Formula & Symmetry & System & Functional & Remark & Solute–vacancy binding energy (positive = attractive) [eV] \\
\hline
MoP & P-6m2 & Ga migration by the vacancy mechanism, on Mo's site, paired with a vacancy of Mo & optB86b-vdW on r²SCAN geometries & not checked against measurements; a structure wasn't relaxed in its final electronic state & 0.42 \\
intermetallic Ru$_2$Al$_3$ & No. 139 & indium diffusion via vacancies, occupying the Ru lattice site, associated with a missing Ru atom & PBEsol on r²SCAN geometries & not checked against measurements & 0.34 \\
intermetallic IrAl & No. 221 & sodium diffusion via vacancies, occupying the Al lattice site, associated with a missing Al atom & optB86b-vdW on r²SCAN geometries & not checked against measurements; may not be converged with the cell's size & -0.29 \\
cobalt silicide (CoSi$_2$) & No. 225 & bismuth diffusion via vacancies, occupying the Si lattice site, associated with a missing Si atom & RPBE on r²SCAN geometries & not checked against measurements; the host rearranges differently round the pair and the lone vacancy & 1.28 \\
hafnium carbide (HfC) & No. 225 & lithium diffusion via vacancies, occupying the Hf lattice site, associated with a missing Hf atom & r²SCAN & not checked against measurements & 2.37 \\
NbAl3 & I4/mmm & W migration by the vacancy mechanism, starting from W on Al's site and a vacancy of Al, whose lowest pair has W moved to Nb's site & optB86b-vdW on r²SCAN geometries & not checked against measurements; the host rearranges differently round the pair and the lone vacancy & 0.68 \\
ScAl & Pm-3m & Zr migration by the vacancy mechanism, on Sc's site, paired with a vacancy of Sc & RPBE on r²SCAN geometries & not checked against measurements & 0.07 \\
intermetallic CuAl$_2$ & No. 140 & scandium diffusion via vacancies, occupying the Al lattice site, associated with a missing Al atom & r²SCAN & not checked against measurements & 1.18 \\
intermetallic RuAl & No. 221 & scandium diffusion via vacancies, occupying the Al lattice site, associated with a missing Al atom & RPBE on r²SCAN geometries & not checked against measurements; a structure wasn't relaxed in its final electronic state; the vacancy wasn't relaxed in its final electronic state; in the lowest pair an atom of Ru has filled the Al vacancy and left its own site empty & 0.17 \\
IrSi & Pnma & Re migration by the vacancy mechanism, on Ir's site, paired with a vacancy of Ir, axes b < a < c & r²SCAN & not checked against measurements & 0.08 \\
tungsten carbide (WC) & No. 187 & bismuth diffusion via vacancies, occupying the C lattice site, associated with a missing C atom & RPBE on r²SCAN geometries & not checked against measurements & 0.35 \\
nickel silicide (Ni$_3$Si) & No. 221 & cobalt diffusion via vacancies, occupying the Ni lattice site, associated with a missing Ni atom & r²SCAN & not checked against measurements & 0.03 \\
hafnium boride (HfB$_2$) & No. 191 & manganese diffusion via vacancies, occupying the Hf lattice site, associated with a missing Hf atom & r²SCAN & not checked against measurements; may not be converged with the cell's size & -0.24 \\
intermetallic RuTi & No. 221 & tin diffusion via vacancies, occupying the Ru lattice site, associated with a missing Ru atom & optB86b-vdW on r²SCAN geometries & not checked against measurements; a structure wasn't relaxed in its final electronic state & 0.07 \\
titanium aluminum nitride (Ti$_2$AlN) & No. 194 & calcium diffusion via vacancies, occupying the Al lattice site, associated with a missing Al atom & r²SCAN & not checked against measurements & 0.27 \\
intermetallic Ni$_2$Al$_3$ & No. 164 & titanium diffusion via vacancies, occupying the Ni lattice site, associated with a missing Ni atom & r²SCAN & not checked against measurements & 1.39 \\